Calculated properties

3C-SiC [F-43m], (110) surface, 4.6 Å film, hydrogen-capped
functional: PBE
surface energy γ relative to the bulk crystal and gas-phase H2: -0.112 J/m2

wurtzite Si0.5Ge0.5(11-20) [P63mc], 3.9 Å film with H-terminated surfaces
functional: SevenNet-0 (machine-learned potential)
surface energy γ relative to the bulk crystal and gas-phase H2: 0.083 J/m2